Computed values

## Lu2CoBe2B6 in Cmmm
r²SCAN, from the optical spectrum results
intraband plasma energy ħω_p: 4.71 eV

## Al2CaSi2 in P-3m1, #164
PBEsol results
ρ(300 K) for 8 nm × 8 nm wire: 72.9 μΩ·cm

## PPtRh in F-43m, #216
PBEsol results
density: 12.62 g/cm^3
Fermi-level density of states: 0.72 per eV per atom

## ORb2Te in Cmc21, #36
an independent-particle absorption spectrum (r²SCAN, shifted to HSE06's gap) results
birefringence Δn at 589 nm: 0.057
real refractive index (589 nm): 2.05
calculated absorption onset offset E_onset − Eg: 0.07 eV

## Si3Th2Zn in P-6m2, #187
linear response in PBEsol results
λep: 0.36

## AgCuS4Sb2 in Pmn21, #31
DD-r²SCANH with spin-orbit coupling results
calculated bandgap energy: 1.54 eV

## Ag2MgSe2 in P-3m1, #164
r2SCAN results
r2SCAN-calculated ε_inf: 8.84

## BePTi in P4/nmm, #129
r2SCAN results
formation energy from the elements: -0.69 eV per atom

## BLi2Pt2 in P4/mbm, #127, wavelength: 633, thickness: 10
PBEsol, for the best-conducting or the mean polarisation results
lowest plasmon energy (best-conducting or mean polarization): 1.14 eV

## BeZr in Cmcm, #63
r2SCAN results
remark: the magnetic order is undecided
largest local moment: 0.20 μ_B
μ_0M_s: 0.00 T
absolute spin polarisation at the Fermi level: 0.0 %
lowest energy among non-FM spin configurations, referenced to FM: -1 meV per magnetic atom

## AsF6K in P312, #149
r²SCAN+rVV10 results
calculated bandgap energy: 6.80 eV

## Cl2Ge2Se in P-3m1, #164
r²SCAN+D4 results
density: 3.96 g/cm^3
energy relative to competing phases: 116 meV atom⁻¹

## Bi2MgO6Te in R-3, #148
HSE06 results
calculated smallest direct gap: 2.28 eV

## CaZn in Cmcm, #63
isotropic Eliashberg theory in PBEsol results
isotropic Migdal–Eliashberg critical temperature: 0.2 K

## Ca2CdPt2 in Immm, #71
r2SCAN results
solar absorptance of a flat surface: 45 %
plasmonic quality factor −ε1/ε2 at 633 nm: 0.00
633 nm reflectivity: 43 %
luminous transmittance in daylight (10 nm film): 35 %
reflectance difference between polarizations at 633 nm: 19 points
principal plasma energy ratio ħω_p,mid/ħω_p,max: 0.91

## C2PaY in R-3m, #166
r2SCAN results
net magnetic moment μ: 0.00 Bohr magnetons per atom